Computed values

According to DFT-r2SCAN, Bi segregated to a substitutional site at the Σ5 (210)[001] STGB in fcc Al (one Bi atom per 0.18 nm² of boundary, pulled along its normal at 0 K with the lateral lattice held, 32-site bicrystal 4.0 Å across at its narrowest with boundaries 15 Å apart, strain counted from the clean bicrystal's length) has a distance between the Al-Al neighbours that the load stretches most (at 0% strain) of 2.78 Å, a distance from the center of the largest void to the nearest nucleus at 0% strain of 2.5 Å, a distance from the center of the largest void to the nearest nucleus at 15% strain of 2.8 Å and a largest lateral slip between neighbouring atoms (at 15% strain) of 3.6 Å. At the DFT-r2SCAN level, TaAl3 (I4/mmm, #139) (D022 structure, in shear on (010) along [100], other stresses relaxed) shows a bond length d of the most stretched Al–Al pair at a shear strain of 0% of 2.710 Å, a bond length d of the most stretched Al–Al pair at a shear strain of 1.4% of 2.730 Å, a bond length d of the most stretched Al–Al pair at a shear strain of 3.5% of 2.760 Å, a bond length d of the most stretched Al–Al pair at a shear strain of 7% of 2.816 Å, a bond length d of the most stretched Al–Al pair at a shear strain of 10.5% of 2.876 Å and a bond length d of the most stretched Al–Al pair at a shear strain of 14% of 2.941 Å.